Computed values

YHBrI (P63mc), +2% uniaxial strain along [0001], other dimensions held
functional: r2SCAN+D3(BJ)
strain energy: 0.781 meV per atom
tension-positive uniaxial stress: 0.480 GPa

MgZnSSe (P-4m2, tetragonal), under biaxial strain of +1% in the (001) plane
functional: r²SCAN
strain energy: 0.948 meV per atom
average in-plane stress (tensile positive): 0.658 GPa

IrRhPt10 (I4/mmm, tetragonal), under biaxial strain of +3% in the (001) plane
functional: PET-OMAD-S (machine-learned potential)
strain energy: 17.66 meV per atom
average in-plane stress (tensile positive): 5.918 GPa

BeSe (P42/mnm, tetragonal), under uniaxial strain of -1% in the [001] direction
functional: PBEsol
strain energy: 0.820 meV per atom
tension-positive uniaxial stress: -1.355 GPa